Simulation summary

compound; system; theory; remark; result
pristine Cu(110); reaction RuO4 → RuO3* + O*, 1.08 nm² periodic slab model; r2SCAN+rVV10; -; "Bader charge of the reacting Ru atom at the transition state 1.45 e; Bader charge of the reacting O atom at the transition state -1.06 e"
pristine W(110); "reaction [C6H6N]* + WF6 → F* + [C6H6N]WF5* at a full inhibitor layer of aniline (bound by aniline → C6H6N* + ½ H2; 2.7 per nm²), 1.48 nm² periodic slab model"; rev-vdW-DF2//r2SCAN+rVV10; not checked against measurements; reaction energy (from the separated reactants to the adsorbed products) -0.70 eV
amorphous HfO2 with 6.7 OH/nm²; reaction GeCl4 → GeCl3* + Cl*, 1.19 nm² slab cell, gas phase at 10 Pa; transition-state theory on rev-vdW-DF2//r2SCAN+rVV10; "this method missed its lab check on sticking probabilities; a higher saddle may lie on the way; a lower path may exist; one patch of a glass that a learned potential made; the product can fall back, so it assumes a further step that takes 1 s; with estimated vibrations"; "log10 of the net rate per site in s⁻¹, ignoring competing reactions (150 °C) -1.6; log10 of the net rate per site in s⁻¹, ignoring competing reactions (250 °C) -4.0; log10 of the net rate per site in s⁻¹, ignoring competing reactions (350 °C) -5.6; log10 of the net rate per site in s⁻¹, ignoring competing reactions (450 °C) -6.7"
pristine TiN(100); "reaction Ru(cymene)(chd) → Ru(cymene)* + chd* (Ru(cymene)(chd) = (1,3-cyclohexadiene)(p-cymene)ruthenium) at a full inhibitor layer of aniline (bound by aniline → C6H6N* + ½ H2; 4.5 per nm²), 1.78 nm² slab cell, gas phase at 10 Pa"; transition-state theory on r2SCAN+rVV10; "not checked against measurements; a surface atom is drawn up, over an unknown barrier; from a constrained structure, not a true saddle; with estimated vibrations"; "log10 of the prefactor of the reaction from the adsorbed state in s⁻¹ (250 °C) 12.6; log10 of the rate constant of the reaction from the adsorbed state in s⁻¹ (250 °C) -45.6"
amorphous SiO2 with 4.1 OH per nm²; "reaction C10H23Si* + H2 → C10H24Si + H* at a full inhibitor layer of (dimethylamino)dimethyl(octyl)silane (bound by SiMe2(nOct)(NMe2) + H* → SiC10H23* + C2H7N; 2.8 per nm²), 1.45 nm² cell, gas at 10 Pa"; transition-state theory on optB88-vdW//r2SCAN+rVV10; "r2SCAN+rVV10 missed its lab check on layers' densities and losses; crowded by its periodic images; one patch of a glass that a learned potential made; the reference surface relaxed to a lower form; the slab has a lower form"; "log10 of the net rate per site in s⁻¹, ignoring competing reactions (150 °C) -26.5; log10 of the net rate per site in s⁻¹, ignoring competing reactions (250 °C) -21.0; log10 of the net rate per site in s⁻¹, ignoring competing reactions (350 °C) -17.2; log10 of the net rate per site in s⁻¹, ignoring competing reactions (450 °C) -14.5"
pristine Ru(0001); "reaction Co(iPr-amd)2 → C16H33CoN4* + H* (by C-H scission; Co(iPr-amd)2 = bis(N,N'-diisopropylacetamidinato)cobalt), 1.57 nm² periodic slab model"; RPBE//r2SCAN+rVV10; not checked against measurements; reaction energy (from the separated reactants to the adsorbed products, with the surface annealed) 1.18 eV
amorphous MoO3 with an OH density of 4.1 nm⁻², as a model of native Mo oxide; "reaction [C2H5O]* + Ru(EtCp)2 → EtCp* + [C2H5O]Ru(EtCp) (Ru(EtCp)2 = bis(ethylcyclopentadienyl)ruthenium) at a full inhibitor layer of ethanol (bound by EtOH + OH* → C2H5O* + H2O; 3.4 per nm²), less one molecule per cell,, 1.46 nm² slab cell, gas phase at 10 Pa"; transition-state theory on optB88-vdW//r2SCAN+rVV10; "not checked against measurements; no saddle was found; one patch of a glass that a learned potential made; the adsorbed precursor is ionized, so this holds only at about one per cell; the products lie above the transition state; with estimated vibrations"; "log10 of the net rate per site in s⁻¹, ignoring competing reactions (150 °C) -21.5; log10 of the net rate per site in s⁻¹, ignoring competing reactions (250 °C) -16.2; log10 of the net rate per site in s⁻¹, ignoring competing reactions (350 °C) -13.1"
pristine Mo(110); "reaction AlCl3 → AlCl3* (between the inhibitors) at a full inhibitor layer of butanethiol (bound by BuSH → C4H9S* + ½ H2; 5.9 per nm²), less one molecule per cell,, 1.54 nm² periodic slab model"; r2SCAN+rVV10; not checked against measurements; reaction energy (from the separated reactants to the adsorbed products) -2.11 eV
amorphous Al2O3 with 7.2 OH per nm²; "reaction [C6H6N]* + WOCl4 → Cl* + [C6H6N]WOCl3 at a full inhibitor layer of aniline (bound by aniline + OH* → C6H6N* + H2O; 4.5 per nm²), less one molecule per cell,, 1.11 nm² cell, gas at 10 Pa"; transition-state theory on r2SCAN+rVV10; "not checked against measurements; from a constrained structure, not a true saddle; one patch of a glass that a learned potential made; the slab has a lower form; with estimated vibrations"; "Arrhenius activation energy of the reaction from the adsorbed state (400 °C) 0.99 eV; log10 of the prefactor of the reaction from the adsorbed state in s⁻¹ (400 °C) 13.2; log10 of the rate constant of the reaction from the adsorbed state in s⁻¹ (400 °C) 5.8; log10 of the reaction probability per collision (400 °C) -6.6"